Computed values

Compound, System, Method, Remark, Result
clean (-111) face of m-HfO2, "reaction BCl3 → BCl2* + Cl* (dissociative adsorption), cell area 1.31 nm²", HSE06-D3(BJ)//r²SCAN+rVV10, r2SCAN+rVV10 missed its lab check on barriers, activation barrier (from the adsorbed state) 0.22 eV; transition-state energy (relative to the separated reactants) -2.88 eV; reverse barrier 0.11 eV
amorphous In-Ga-Zn oxide (In:Ga:Zn = 2:3:1), "O atom (bonded to 1 In, 2 Ga and 1 Zn; 2.79 Å from the defect) at an O vacancy with one H 4.2 Å away (charge -1; as H on metal; the missing O was bonded to 2 In and 2 Ga; the metals nearest to the vacant site are In at 1.6 Å, Zn at 1.8 Å, Ga at 1.9 Å, Ga at 3.1 Å and Ga at 3.6 Å)", DFT-r2SCAN, "not checked against measurements; a learned potential made the glass; it may ionize in a larger cell; metals trap two of the electrons, and in HSE06 such forms are almost never as stable as charge +1; without the cell's charged background, about 0.2 eV higher per unit of positive charge; with the core hole its sign may differ", initial-state O 1s binding-energy shift (relative to its element's mean in the defect-free film) -0.65 eV; initial-state O 1s binding-energy shift (relative to the same atom without the defect) -0.03 eV
"hydroxylated α-Al2O3(1-102), with 4.1 terminal OH and 4.1 bridging OH per nm²", "etch step *Al + *OH + HCl(g) + H2O(g) → *Al-Cl + H2O(g) + H2O(g) (HCl turning OH into H2O, with H2O as the proton's relay), 1.22 nm² cell", rev-vdW-DF2//r²SCAN+rVV10, not checked against measurements; a better way to the gas may need less; the path is probably at a poor site, desorption energy of both gaseous products 2.04 eV
F-43m phase of BP with Ge-for-B substitution at 3.12% of the B positions (doping level 1.3×10²¹ cm⁻³), "periodic neutral impurities, r2SCAN lattice of the undoped host, spin-orbit coupling neglected", HSE06 on r²SCAN geometries, this method missed its lab check, optical effective mass (undoped host with as many electrons in rigid bands) 0.410 m_e; unscreened plasma energy (undoped host with as many electrons in rigid bands) 2.12 eV
"thermal ALD of RhAl on Al/Rh-terminated RhAl(110) from RhCp(CO)2, then Al(N(CH3)2)3, then H2", "doses: 10 Pa for 2 s then 100 Pa for 10 s then 100 Pa for 10 s, with 5 s purges", a mean-field microkinetic model on rev-vdW-DF2 (worse than guessing on published processes), "this model missed its lab check; the window may not be saturated; the model has no sink for the precursor's carbon, so any that stays limits growth; rests on which adsorbates are assumed to crowd each other; the precursor may go on decomposing, so the real window may end far lower; the window has gaps; near this end, the cycles swing, perhaps falsely, and their mean is taken", lowest temperature of the ALD window (scanned from 50 to 400 °C) 75 °C
amorphous In-Ga-O with In:Ga = 1:2, "Ga atom (bonded to 6 O at 1.95 to 2.22 Å), melt-quench model no. 7, without defects", HSE06 on r²SCAN geometries, such values missed their lab check; a learned potential made the glass, quadrupole coupling C_Q of ⁷¹Ga 11.8 MHz
AlN, "nitrogen–germanium complex (N_i–Ge_Al), charge -1, spin 1/2, about Cs symmetry, nucleus: Ge with 4 N at 1.79 to 2.03 Å, part of the defect and with the most spin", PBEsol on HSE06 geometries, this charge is never the stable one, quadrupole coupling eQVzz/h of ⁷³Ge 70.1 MHz; net spin on the atom (in its Voronoi cell) 0.288 electrons
ligand redistribution SiHCl3(g) + Ga(CH3)3(g) → SiCl3CH3(g) + GaH(CH3)2(g), -, CCSD(T)//ωB97X-D3(BJ), "not checked against measurements; its basis overbinds saddles with such heavy atoms, so the barrier is probably too low", "activation enthalpy at 298 K (from separated reactants, singlet path) 97.6 kJ/mol"
an O vacancy near the interface of orthorhombic HfO2(100) on amorphous SiO2, "5.8 Å into the orthorhombic HfO2 from interface 1, total charge 0, reaction: among the atoms of the O vacancy + H2, a step that breaks Hf-H and forms Hf-H and Hf-H", DFT-r2SCAN, one path at one site in one model; a more direct path may be much lower; a doubtful saddle; no saddle lies above both ends; not checked against measurements, energy of the transition state relative to the neutral site alone and H2 in the gas -0.47 eV
bare rutile TiO2 (110) slab, "recoil ejection of O from the surface, outward normal impulse on an outermost oxygen atom bound to the surface via 2 titanium neighbors, 1.15 nm² simulation cell at 0 K", RPBE on r²SCAN geometries, not checked against measurements, frozen-atom removal energy (to take neutral O far away with every atom frozen) 7.58 eV
gaseous SnH(OMe)3, name: hydridotrimethoxotin, G0W0@ωB97X-D3(BJ)//ωB97X-D3(BJ), -, "binding energy of occupied level 1 (counted from the highest, with levels of like energy grouped) 10.5 eV"
amorphous In-Zn-O with In:Zn = 2:1, "O atom (bonded to 3 In; 2.67 Å from the defect) at interstitial H (charge -1; as H on metal; nearest metals In at 1.8 Å, In at 1.9 Å, Zn at 2.9 Å, In at 3.0 Å and In at 3.2 Å)", HSE06 on r²SCAN geometries, such values missed their lab check; a learned potential made the glass; usually not the lowest form at this charge, quadrupole coupling C_Q of ¹⁷O 4.82 MHz